First-principles data

With HSE, we obtain for Al_Zr in the TiN(001)/m-ZrO2(010)/TiN(001) stack with 5.5 excess O per nm² (interface #1, 8.4 Å from the electrode's outermost atomic layer, in the monoclinic phase of ZrO2, CN = 7 (O), 9.2×10¹³/cm²) (remark: one site in one model) a charge state at the electrode's Fermi level of -1 e, a number of Bader electrons that the electrode gains from the defect of -0.39, a length of the Al atom's shortest bond, to O of 1.88 Å and a Bader charge of the Al atom of 2.59 e.
With HSE, we obtain for F on O's site in a stack of monoclinic HfO2(010) between TiN(001) electrodes (7.3 Å from the electrode's outer plane at interface 1, in the monoclinic HfO2, at a site bonded to 3 Hf, 9.4×10¹³ per cm²) (remark: one site in one model) a charge state at the electrode's Fermi level of 1 e, a number of Bader electrons that the electrode gains from the defect of 0.46, a length of the F atom's shortest bond, to Hf of 2.15 Å and a Bader charge of the F atom of -0.82 e.
Calculations on a vacancy on an O site in a stack of (010)-oriented monoclinic HfO2 between Mo(110) electrodes, enriched by 5.6 O atoms per square nanometre (interface #1, 9.4 Å from the electrode's outermost atomic layer, in the monoclinic phase of HfO2, CN = 4 (Hf), 9.4×10¹³/cm²) with HSE (remark: one site in one model) yield a charge state at the electrode's Fermi level of 0.00 e, a number of Bader electrons that the electrode gains from the defect of 0.01 and a shortest distance across the vacancy, Hf-Hf of 3.40 Å.